First-principles data

CaLaMgTaO6 (Pc) by r2SCAN meta-GGA → heat of formation -3.4 eV atom⁻¹
rhombohedral AlBiO3 (R3c, No. 161) by r²SCAN+rVV10 → heat of formation -2.3 eV atom⁻¹
MoB2S4 (R3, No. 146) by r²SCAN+rVV10 → heat of formation -0.7 eV atom⁻¹
Co3LaKGe3 (P4/nmm, No. 129) by r²SCAN+rVV10 → heat of formation -0.3 eV atom⁻¹